When a two-dimensional (2D) nanosheet of GaIn3Se3S (strained -1.5% along both in-plane axes) is calculated with LDA (remark: doubtful), the ionization energy is 6.18 eV.
When Nb3TaN4 [#5] (sheared by +1.5% between the [100] and [001] axes) is calculated with PBEsol (remark: doubtful: the k-points may have missed a band edge, or a crossing of bands), the hole mass (harmonic mean over directions) is 0.816 m_e.